Computed values

## AgCu (R3̄m, rhombohedral), (112̄0) surface, d_slab = 9.6 Å
WC results
E_vac − EF: 4.11 eV

## S₂Se₂TaTi (C2/m, monoclinic), freestanding sheet, 1-layer slab
LDA results
density of states within about 0.2 eV of the Fermi energy: 0.475 states/eV per atom

## ordered Al₀.₇₅In₀.₂₅ (I4/mmm, tetragonal), Pb_Al (site 2 of 2), 1/24 substitution
PBEsol results
substitution energy: 0.72 eV

## CdO₆Zn₅ (R3, rhombohedral), neutral V_Zn (site 3 of 3), supercell of 24 atoms
SCAN results
remark: doubtful: the moment doesn't fit the electron count, so bands are partly filled on this k-mesh
calculated largest energy gap near the Fermi level: 1.013 eV
calculated E_LUMO − E_HOMO: 0.000 eV